Relaxed structures from a DFT study of interstitial O at the perfect basal screw dislocation in AlN (P63mc)

They can include metastable forms and reference structures, such as a clean host or a free molecule. Learned potentials proposed many of the starting structures, and made any amorphous part.

The defect in the dipole's cell (Al288N288O, charge -2), relaxed in r2SCAN:
577
Lattice="16.2484 -14.9327 1.5532 16.1962 14.9327 -1.5536 0 0 12.4276" pbc="T T T"
N 22.728 7.169 -0.655
Al 10.12 7.767 -0.599
Al 20.933 7.756 -0.483
N 20.94 9.658 -0.458
Al 11.926 10.244 -0.453
N 20.93 4.691 -0.381
Al 11.93 5.287 -0.383
N 11.918 7.182 -0.437
N 17.32 7.178 -0.364
Al 15.527 7.761 -0.357
N 15.532 9.659 -0.361
Al 17.328 10.241 -0.357
Al 20.881 2.766 -0.27
N 15.511 4.721 -0.275
Al 17.322 5.272 -0.288
N 17.326 12.139 -0.289
Al 15.533 12.729 -0.266
N 11.912 2.196 -0.153
N 17.266 2.294 -0.06
Al 15.493 2.826 -0.114
N 20.911 -0.322 0.114
N 15.494 -0.273 0.161
Al 11.95 0.292 0.167
Al 22.662 0.319 0.171
Al 17.255 0.391 0.194
N 3.772 2.184 0.185
Al 29.07 2.792 0.181
Al 15.575 -2.174 0.264
N 25.408 2.194 0.317
N 11.957 -2.795 0.368
Al 20.956 -2.223 0.381
N 10.189 -0.31 0.357
Al 10.176 -2.196 0.508
Al 7.436 2.781 0.524
N 10.168 -5.272 0.628
Al 22.75 -4.674 0.622
N 22.764 -2.777 0.597
N 7.434 4.673 0.587
Al 25.45 5.268 0.598
N 26.38 -5.27 0.928
Al 6.538 -4.685 0.931
N 9.209 7.17 0.941
Al 23.647 7.757 0.871
N 6.523 -2.784 0.962
Al 26.395 -2.191 1.045
Al 23.656 2.778 1.018
N 23.667 4.683 0.966
Al 9.215 5.273 0.955
N 20.026 7.185 1.089
Al 12.826 7.769 1.124
N 12.835 9.66 1.108
Al 20.027 10.239 1.113
N 28.186 -2.798 1.194
Al 4.732 -2.214 1.172
N 26.429 -0.306 1.203
N 9.168 2.183 1.244
N 12.831 4.697 1.2
Al 20.028 5.285 1.171
N 14.62 7.188 1.2
Al 18.227 7.758 1.178
N 18.231 9.658 1.189
Al 14.629 10.245 1.192
Al 6.478 0.313 1.302
N 18.234 4.728 1.284
Al 14.623 5.293 1.266
N 14.634 12.14 1.271
Al 18.227 12.726 1.272
N 4.718 -0.317 1.372
N 31.784 -0.306 1.435
Al 28.182 0.289 1.395
N 19.988 2.208 1.352
Al 12.818 2.801 1.389
Al 18.212 2.831 1.429
Al 1.122 0.289 1.46
N 14.596 2.214 1.46
Al 20.009 0.304 1.624
N 14.66 -12.745 1.673
Al 18.241 -12.146 1.7
N 12.843 -0.298 1.746
N 18.225 -0.274 1.703
Al 14.615 0.308 1.683
N 28.155 2.192 1.718
N 18.256 -10.253 1.846
N 14.661 -2.778 1.845
Al 18.251 -2.18 1.822
Al 4.679 2.795 1.78
N 12.883 -10.246 1.916
Al 20.045 -9.651 1.934
Al 14.673 -9.649 1.854
N 14.666 -7.755 1.921
Al 18.255 -7.154 1.935
N 18.257 -5.264 1.925
Al 14.674 -4.669 1.921
N 20.045 -2.783 1.947
Al 12.871 -2.195 1.891
N 23.732 -0.288 1.93
Al 9.217 0.269 1.904
N 6.43 2.162 1.94
Al 26.374 2.797 1.883
N 20.044 -7.768 2.027
Al 12.874 -7.162 1.99
N 12.874 -5.271 2.004
Al 20.055 -4.675 1.994
N 9.237 -2.782 2.107
Al 23.679 -2.181 2.148
N 26.386 4.686 2.105
Al 6.499 5.267 2.127
N 9.247 -7.761 2.169
Al 23.661 -7.169 2.238
N 23.678 -5.271 2.204
Al 9.254 -4.683 2.196
N 22.732 7.169 2.449
N 7.459 -5.271 2.46
Al 25.464 -4.674 2.467
Al 7.455 -2.198 2.504
Al 22.731 5.264 2.53
Al 10.122 7.768 2.509
N 25.467 -2.775 2.558
N 10.145 4.683 2.556
Al 20.936 7.759 2.625
N 20.941 9.659 2.649
N 3.822 -2.796 2.725
N 7.495 -0.304 2.711
N 22.665 2.189 2.702
N 20.935 4.707 2.727
Al 11.929 5.288 2.725
N 11.919 7.183 2.671
N 17.32 7.191 2.745
N 15.531 9.664 2.746
Al 11.93 10.245 2.655
Al 29.09 -2.199 2.774
Al 25.438 0.273 2.765
Al 10.139 2.798 2.785
N 15.529 4.704 2.831
Al 17.324 5.296 2.822
Al 15.526 7.77 2.751
Al 17.328 10.243 2.75
N 17.326 12.141 2.818
Al 15.533 12.73 2.841
N 29.101 -0.304 2.931
Al 20.902 2.801 2.86
N 2.027 -0.309 2.986
Al 3.807 0.297 2.974
Al 30.877 0.29 3.005
N 11.908 2.195 2.956
N 17.305 2.218 2.997
Al 15.519 2.802 2.984
N 17.344 -12.748 3.229
Al 15.559 -12.144 3.241
N 15.541 -0.279 3.24
Al 17.336 0.311 3.219
N 20.938 -0.287 3.251
Al 11.941 0.291 3.28
Al 22.696 0.33 3.319
N 3.772 2.185 3.29
Al 29.065 2.793 3.285
N 15.569 -10.248 3.392
Al 17.36 -9.645 3.405
N 17.355 -2.768 3.408
Al 15.567 -2.182 3.383
N 25.407 2.192 3.426
N 20.955 -10.245 3.485
Al 11.976 -9.648 3.494
N 11.964 -7.752 3.55
N 17.358 -7.754 3.483
Al 15.568 -7.154 3.475
N 15.567 -5.264 3.479
Al 17.365 -4.659 3.475
N 11.964 -2.796 3.475
Al 20.953 -2.186 3.474
N 10.185 -0.312 3.468
Al 20.953 -7.165 3.592
N 20.965 -5.274 3.568
Al 11.972 -4.687 3.566
Al 10.179 -2.198 3.616
Al 7.435 2.782 3.629
Al 10.166 -7.17 3.706
N 10.17 -5.272 3.733
Al 22.753 -4.667 3.728
N 22.752 -2.768 3.69
N 7.434 4.674 3.69
Al 25.453 5.272 3.705
N 22.749 -7.77 3.767
N 26.385 -5.27 4.036
Al 6.538 -4.682 4.038
N 9.21 7.172 4.047
Al 23.649 7.759 3.977
N 6.522 -2.782 4.068
Al 23.664 2.79 4.13
N 23.67 4.69 4.071
Al 9.215 5.275 4.061
Al 26.405 -2.187 4.152
N 20.023 7.187 4.195
Al 12.828 7.768 4.231
N 12.836 9.659 4.216
Al 20.028 10.24 4.221
N 28.192 -2.797 4.3
Al 4.731 -2.212 4.278
N 26.43 -0.303 4.31
N 12.835 4.695 4.304
Al 20.024 5.289 4.281
N 14.622 7.183 4.304
Al 18.227 7.764 4.289
N 18.231 9.661 4.297
Al 14.63 10.246 4.301
Al 6.477 0.313 4.408
N 9.166 2.183 4.351
N 18.23 4.712 4.377
Al 14.629 5.286 4.369
N 14.636 12.141 4.379
Al 18.227 12.726 4.38
N 4.718 -0.316 4.479
N 31.786 -0.305 4.538
Al 28.184 0.29 4.502
N 19.997 2.216 4.459
Al 12.826 2.798 4.49
Al 18.214 2.809 4.517
Al 1.123 0.29 4.565
N 14.608 2.209 4.552
N 14.657 -12.743 4.776
Al 18.241 -12.145 4.805
N 12.857 -0.297 4.842
N 18.244 -0.277 4.774
Al 14.638 0.303 4.772
Al 20.026 0.316 4.766
N 28.158 2.192 4.824
N 18.256 -10.252 4.948
Al 4.678 2.796 4.886
N 12.881 -10.245 5.02
Al 14.672 -9.648 4.961
Al 20.044 -9.649 5.035
N 14.667 -7.754 5.028
Al 18.256 -7.15 5.049
N 18.259 -5.258 5.043
Al 14.678 -4.668 5.037
N 14.669 -2.776 4.959
N 20.054 -2.78 5.013
Al 12.878 -2.195 5
Al 18.26 -2.18 4.975
N 23.737 -0.281 5.031
Al 9.215 0.269 5.013
N 6.43 2.163 5.045
Al 26.379 2.796 4.99
N 20.044 -7.766 5.123
Al 12.875 -7.162 5.097
N 12.877 -5.271 5.112
Al 20.058 -4.671 5.106
N 9.235 -2.783 5.211
Al 23.689 -2.177 5.248
N 26.387 4.687 5.211
Al 6.502 5.262 5.234
N 9.248 -7.759 5.275
Al 23.662 -7.165 5.346
N 23.681 -5.267 5.305
Al 9.253 -4.683 5.301
N 7.458 -5.27 5.566
Al 25.466 -4.671 5.573
Al 7.454 -2.199 5.61
Al 22.733 5.274 5.635
N 22.732 7.176 5.554
Al 10.121 7.769 5.617
N 25.476 -2.773 5.658
N 10.146 4.683 5.661
Al 20.935 7.756 5.735
N 3.822 -2.795 5.832
N 7.494 -0.304 5.818
N 22.674 2.195 5.805
N 20.938 4.716 5.831
Al 11.931 5.286 5.831
N 11.919 7.182 5.777
N 17.322 7.181 5.849
N 20.94 9.658 5.757
Al 11.927 10.243 5.763
Al 29.092 -2.2 5.883
Al 25.443 0.273 5.882
Al 10.142 2.797 5.89
N 15.525 4.704 5.937
Al 17.326 5.279 5.928
Al 15.528 7.763 5.857
N 15.532 9.66 5.853
Al 17.328 10.243 5.859
N 17.326 12.14 5.926
Al 15.533 12.73 5.949
N 29.111 -0.304 6.033
Al 20.911 2.813 5.971
N 2.027 -0.308 6.093
Al 3.807 0.296 6.081
Al 30.884 0.29 6.11
N 11.913 2.194 6.057
N 17.301 2.235 6.078
Al 15.518 2.803 6.086
N 17.344 -12.748 6.334
Al 15.558 -12.146 6.346
N 15.538 -0.278 6.33
Al 17.326 0.332 6.286
N 20.951 -0.294 6.351
Al 11.949 0.291 6.38
Al 22.706 0.333 6.436
N 3.773 2.184 6.397
Al 29.068 2.793 6.391
N 15.568 -10.253 6.496
Al 17.358 -9.653 6.509
Al 15.594 -2.18 6.505
N 25.417 2.195 6.535
N 20.954 -10.244 6.589
Al 11.976 -9.648 6.6
N 17.356 -7.767 6.586
Al 15.572 -7.152 6.583
N 15.576 -5.261 6.589
N 20.984 -5.314 6.648
Al 17.38 -4.629 6.608
N 11.955 -2.796 6.574
N 17.386 -2.741 6.557
Al 20.974 -2.204 6.56
N 10.189 -0.311 6.571
N 11.962 -7.753 6.655
Al 20.962 -7.186 6.691
Al 11.968 -4.686 6.671
Al 10.175 -2.197 6.719
Al 7.437 2.779 6.736
Al 10.167 -7.168 6.812
N 10.168 -5.271 6.838
Al 22.753 -4.662 6.833
N 22.778 -2.763 6.781
N 7.435 4.67 6.798
Al 25.457 5.278 6.811
N 22.758 -7.78 6.873
N 26.38 -5.267 7.145
Al 6.538 -4.685 7.146
Al 23.649 7.756 7.086
N 6.522 -2.784 7.175
Al 23.674 2.808 7.231
N 23.676 4.706 7.171
Al 9.215 5.274 7.167
N 9.207 7.171 7.153
Al 26.401 -2.191 7.262
N 20.023 7.179 7.304
Al 12.828 7.766 7.338
N 12.835 9.658 7.323
Al 20.027 10.237 7.329
N 28.191 -2.8 7.408
Al 4.731 -2.214 7.386
N 26.463 -0.308 7.404
N 12.833 4.693 7.41
Al 20.023 5.275 7.394
N 14.622 7.182 7.409
Al 18.227 7.756 7.396
N 18.231 9.656 7.403
Al 14.629 10.244 7.407
Al 6.478 0.312 7.517
N 9.169 2.181 7.456
N 18.227 4.698 7.484
Al 14.628 5.285 7.475
N 14.635 12.139 7.486
Al 18.227 12.725 7.488
N 4.718 -0.317 7.586
N 31.785 -0.305 7.647
Al 28.205 0.291 7.604
N 20.013 2.23 7.552
Al 12.828 2.796 7.596
Al 18.216 2.779 7.625
Al 1.124 0.289 7.673
N 14.61 2.208 7.656
N 18.214 -0.173 7.823
N 14.659 -12.744 7.883
Al 18.241 -12.147 7.912
N 12.857 -0.295 7.945
Al 14.646 0.3 7.872
Al 20.048 0.321 7.88
N 28.164 2.192 7.932
N 20.128 -2.893 8.025
N 14.637 -2.784 8.047
Al 4.679 2.793 7.994
N 18.256 -10.255 8.055
N 12.88 -10.247 8.126
Al 14.671 -9.654 8.064
Al 20.046 -9.655 8.144
N 14.663 -7.764 8.128
N 18.263 -5.298 8.147
Al 14.669 -4.675 8.14
Al 12.864 -2.192 8.098
N 23.802 -0.264 8.113
Al 9.219 0.268 8.118
Al 26.386 2.802 8.098
N 20.051 -7.773 8.231
Al 12.873 -7.164 8.202
Al 18.256 -7.171 8.151
N 12.867 -5.275 8.216
Al 20.069 -4.714 8.19
Al 18.37 -2.104 8.218
N 6.431 2.161 8.153
N 9.235 -2.783 8.318
N 26.389 4.69 8.319
Al 6.502 5.26 8.34
N 9.251 -7.754 8.382
N 23.669 -5.265 8.415
Al 9.253 -4.684 8.409
Al 23.657 -2.163 8.37
Al 23.658 -7.163 8.453
N 7.458 -5.271 8.674
Al 25.455 -4.667 8.681
Al 7.454 -2.2 8.717
Al 22.732 5.259 8.745
N 22.733 7.168 8.664
Al 10.12 7.769 8.722
N 25.461 -2.769 8.769
N 10.145 4.682 8.768
Al 20.934 7.75 8.842
N 3.822 -2.797 8.94
N 7.496 -0.305 8.926
N 22.727 2.264 8.892
N 20.938 4.704 8.945
Al 11.93 5.285 8.937
N 11.918 7.181 8.883
N 20.94 9.654 8.864
Al 11.925 10.244 8.868
Al 29.09 -2.201 8.991
Al 25.493 0.272 8.961
Al 10.143 2.796 8.996
N 15.519 4.704 9.044
Al 17.325 5.267 9.035
N 17.321 7.174 8.956
Al 15.528 7.761 8.963
N 15.532 9.658 8.96
Al 17.328 10.241 8.965
N 17.326 12.138 9.033
N 29.109 -0.305 9.146
Al 20.92 2.779 9.081
Al 15.533 12.729 9.056
N 2.027 -0.309 9.201
Al 3.807 0.296 9.189
Al 30.883 0.289 9.221
N 11.915 2.194 9.165
N 17.289 2.236 9.2
Al 15.515 2.801 9.195
N 17.345 -12.748 9.442
N 15.528 -0.289 9.438
N 21.136 -0.142 9.401
Al 17.331 0.319 9.43
Al 15.558 -12.148 9.454
Al 11.953 0.29 9.486
Al 22.815 0.405 9.521
N 3.773 2.183 9.505
Al 29.07 2.791 9.501
N 15.565 -10.255 9.604
Al 17.357 -9.659 9.618
N 17.246 -2.858 9.621
Al 15.542 -2.197 9.59
N 25.433 2.193 9.647
N 20.955 -10.248 9.698
Al 11.979 -9.649 9.708
N 17.353 -7.776 9.695
Al 15.56 -7.176 9.689
N 15.541 -5.302 9.693
Al 17.345 -4.693 9.69
N 11.957 -2.795 9.684
Al 20.852 -2.149 9.676
O 19.235 -1.396 9.702
N 10.191 -0.311 9.677
N 11.965 -7.754 9.764
Al 20.958 -7.183 9.806
N 20.966 -5.31 9.78
Al 11.969 -4.687 9.778
Al 10.176 -2.197 9.827
Al 7.437 2.779 9.843
Al 10.169 -7.167 9.92
N 10.168 -5.27 9.946
Al 22.729 -4.645 9.938
N 22.727 -2.755 9.899
N 7.435 4.67 9.905
Al 25.462 5.28 9.922
N 22.754 -7.782 9.979
N 26.379 -5.268 10.249
Al 23.648 7.753 10.193
Al 6.538 -4.687 10.253
N 6.522 -2.786 10.282
Al 23.692 2.826 10.346
N 23.681 4.713 10.296
Al 9.215 5.274 10.274
N 9.208 7.171 10.26
Al 26.395 -2.192 10.369
N 20.021 7.175 10.412
Al 12.826 7.768 10.444
N 12.834 9.659 10.429
Al 20.027 10.237 10.434
N 28.187 -2.799 10.515
Al 4.732 -2.214 10.493
N 26.443 -0.308 10.522
N 12.831 4.694 10.518
Al 20.016 5.267 10.496
N 14.62 7.186 10.516
Al 18.226 7.753 10.501
N 18.231 9.654 10.509
Al 14.629 10.242 10.513
Al 6.478 0.312 10.623
N 9.17 2.181 10.563
N 19.975 2.19 10.649
N 18.221 4.694 10.598
Al 14.623 5.29 10.58
N 14.634 12.138 10.593
Al 18.227 12.725 10.594
N 4.718 -0.317 10.693
Al 28.192 0.288 10.717
Al 12.827 2.796 10.704
Al 18.195 2.764 10.749
N 31.785 -0.306 10.757
Al 19.924 0.191 10.823
Al 1.123 0.288 10.782
N 14.609 2.211 10.772
N 14.661 -12.745 10.992
Al 18.242 -12.148 11.021
Al 14.65 0.301 10.985
N 28.167 2.189 11.042
Al 18.304 -2.11 11.064
N 12.857 -0.293 11.056
N 18.058 -0.091 11.127
Al 4.679 2.794 11.102
N 18.256 -10.255 11.165
N 12.88 -10.249 11.235
Al 14.672 -9.656 11.177
N 14.662 -7.767 11.247
N 18.253 -5.306 11.25
Al 14.667 -4.674 11.242
N 14.638 -2.78 11.172
Al 12.863 -2.19 11.212
Al 9.219 0.268 11.224
Al 26.39 2.795 11.209
Al 20.047 -9.655 11.253
N 20.05 -7.774 11.345
Al 12.874 -7.165 11.311
Al 18.253 -7.176 11.259
N 12.867 -5.275 11.327
Al 20.06 -4.721 11.335
N 23.764 -0.284 11.254
N 6.431 2.162 11.261
N 20.1 -2.905 11.356
N 9.236 -2.783 11.427
N 26.392 4.685 11.428
Al 6.503 5.26 11.448
N 9.253 -7.754 11.489
N 23.669 -5.267 11.518
Al 9.253 -4.684 11.516
Al 23.659 -2.183 11.458
Al 23.658 -7.166 11.555
N 7.458 -5.273 11.781
Al 25.456 -4.672 11.785
Al 7.455 -2.2 11.824
N 25.461 -2.775 11.875
N 10.144 4.683 11.876
Al 22.723 5.264 11.856
N 3.822 -2.797 12.046
N 7.496 -0.305 12.032
N 22.662 2.185 12.01
Al 29.088 -2.201 12.097
Al 25.443 0.272 12.085
Al 10.141 2.797 12.104
N 2.027 -0.31 12.308
N 29.103 -0.306 12.255
Al 3.807 0.296 12.296
Al 30.878 0.289 12.329
N 17.345 -12.749 12.55
Al 15.559 -12.148 12.563
N 15.568 -10.256 12.714
Al 17.358 -9.655 12.728
N 17.359 -2.758 12.702
N 20.955 -10.246 12.808
Al 11.979 -9.649 12.817
N 17.354 -7.77 12.807
Al 15.569 -7.156 12.794
N 15.568 -5.266 12.797
Al 17.371 -4.644 12.773
N 11.963 -7.754 12.872
Al 20.96 -7.187 12.922
N 20.978 -5.317 12.916
Al 11.968 -4.686 12.886
Al 10.167 -7.169 13.029
N 22.758 -7.782 13.087
